DFT results

r²SCAN+rVV10 predicts that CsPSeS2 (Immm) has a rms displacement along one axis at 0 K (Cs) of 0.051 Å, a rms displacement along one axis at 0 K (P) of 0.054 Å, a rms displacement along one axis at 0 K (Se) of 0.051 Å and a rms displacement along one axis at 0 K (S) of 0.066 Å. r²SCAN+U predicts that MgCo2(PO4)2 (P21/c) has a rms displacement along one axis at 0 K (Mg) of 0.053 Å, a rms displacement along one axis at 0 K (Co) of 0.042 Å, a rms displacement along one axis at 0 K (P) of 0.040 Å and a rms displacement along one axis at 0 K (O) of 0.058 Å. r²SCAN predicts that NiAs-type RhTe has a rms displacement along one axis at 0 K (Rh) of 0.041 Å and a rms displacement along one axis at 0 K (Te) of 0.035 Å. r²SCAN gives post-aragonite BaCO3 a rms displacement along one axis at 0 K (Ba) of 0.039 Å, a rms displacement along one axis at 0 K (C) of 0.054 Å and a rms displacement along one axis at 0 K (O) of 0.066 Å.